Computed values

[DFT-PBE] SnBiSbTe4, As on the Te site (AsTe) (next to 3 Bi and 3 Sn) in a sheet, 1 out of 16: a-axis lattice constant = 4.391 angstrom, thickness d from the bottommost to the topmost atom = 11.15 angstrom, mean dopant–neighbour distance over the 6 closest atoms = 3.067 angstrom, areal strain based on area per atom = -0.862 %